When Mg1 Te4 Y2 (space group C2/m, No. 12) is calculated with r2SCAN+rVV10, the elastic constant (C44) is 28.7 GPa, the elastic constant (C55) is 27.4 GPa, the elastic constant (C66) is 14.8 GPa, the elastic constant (C15) is -2.7 GPa, the elastic constant (C25) is 3.8 GPa and the elastic constant (C35) is 4.5 GPa.
When Ca2 H6 V1 (space group Fm-3m, No. 225) is calculated with HSE06, the theoretical band gap is 3.01 eV.
We ran HSE06 on Ag1 F6 Ni1 Rb1 (space group P312, No. 149) and found that its theoretical band gap is 2.04 eV.
We ran r2SCAN on Ag1 N1 Ti2 Zr1 (space group P4/mmm, No. 123) and found that its resistivity times mean free path along worst axis is 31.9 ×10⁻¹⁶ Ω m².